Computed values

F diffusion in the Ru bulk | r²SCAN (remark: this method missed its lab check) | relative energy of substitutional F, referenced to the most stable F state there 0.00 eV | relative energy of interstitial F, referenced to the most stable F state there 1.39 eV
F diffusion in bulk Mo | RPBE (remark: the same calculation in r2SCAN missed its lab check) | relative energy of substitutional F, referenced to the most stable F state there 0.00 eV | relative energy of interstitial F, referenced to the most stable F state there 0.51 eV